Task: estimate the ωB97M-V//ωB97X-D3(BJ) result for gaseous Co(acac)3⁻ (anion of: tris(acetylacetonato)cobalt).
Answer: ground-state spin multiplicity 4

Task: estimate the ωB97M-V//ωB97X-D3(BJ) result for gaseous Nb(NMe2)4⁺ (cation of: tetrakis(dimethylamido)niobium).
Answer: ground-state spin multiplicity 1

Q: What does ωB97M-V//ωB97X-D3(BJ) give for gaseous VH (name: vanadium monohydride)?
A: The ground-state spin multiplicity is 5.

Task: estimate the ωB97M-V//ωB97X-D3(BJ) result for gaseous NiCpF (name: (cyclopentadienyl)fluoronickel).
Answer: ground-state spin multiplicity 3

Q: What does ωB97M-V//ωB97X-D3(BJ) give for gaseous RhO3 (name: rhodium trioxide) (remark: spin-contaminated)?
A: The ground-state spin multiplicity is 2.

Q: What does ωB97M-V//PBE0-D3(BJ) give for gaseous TaBr4?
A: The ground-state spin multiplicity is 2.

Task: estimate the ωB97M-V//ωB97X-D3(BJ) result for gaseous MoO2(OiPr)⁺ (cation of: isopropoxodioxomolybdenum).
Answer: ground-state spin multiplicity 1

Task: estimate the ωB97M-V//ωB97X-D3(BJ) result for gaseous SbH2⁻ (anion of: antimony dihydride).
Answer: ground-state spin multiplicity 1